crystal; space group; theory; net magnetic moment [μB/atom]
Lu2Fe2O3Se2; I4/mmm, tetragonal; TM; 0.75